| Compound | Symmetry | System | Functional | Remark | net spin moment [Bohr magnetons per atom] |
|---|---|---|---|---|---|
| K2NiF4-type MnSr2O4 | - | (100)-plane biaxial strain: +1.2% | DFT-r2SCAN | not the ground state | 0.4 |
| NiMnO2 | Cmmm | pressurized to 12 GPa | PBEsol+SOC | - | 1.1 |
| CuC4N2H4Cl2 | C2/m | pressurized to 3 GPa | r2SCANh | - | 0.1 |
| FeCuBaYO5 | P4mm | uniaxial [001] strain of +2% | r2SCAN-L | not the ground state | 0.5 |
| V3S2Se4 | P-3m1 | - | DFT (LDA) | - | 0.2 |
| ZnCoSr2O2Se2 | P3m1 | - | r2SCAN+rVV10 | not the ground state | 0.4 |
| MnHg5Se2Te4 | P3m1 | - | DFT-PBEsol | not the ground state | 0.4 |
| Ni5Co | Cmmm | - | DFT-r2SCAN | - | 0.9 |
| V2WC3 | Amm2 | - | DFT-r2SCAN | - | 0.2 |
| AlPd6Mo | P4/mmm | - | DFT-PBEsol | - | 0.1 |
| copper trifluoride (CuF3) | C2/m | - | rVV10 | - | 0.5 |
| InCoPdSc | F-43m | - | rSCAN | - | 0.3 |